DFT-r2SCAN run on Hf2ZnN (P63/mmc) finished: volume = 16 Å³/atom
DFT-r2SCAN run on Sr2NiSi (P21/m) finished: volume = 27 Å³/atom
r²SCAN+rVV10 run on RbYP4O12 (C2/c, #15) finished: volume = 13 Å³/atom
DFT-r2SCAN run on Y2Al (Pnma) finished: volume = 27 Å³/atom
DFT-r2SCAN run on Ti5Al2Sn (I4/mmm, #139) finished: volume = 17 Å³/atom
r²SCAN+U run on maricite-type AgMnVO4 finished: volume = 13 Å³/atom
r²SCAN+rVV10 run on ScTi3As2 (I4mm) finished: volume = 17 Å³/atom
HSEsol run on Mg2HgSe3 (Cc) finished: volume = 27 Å³/atom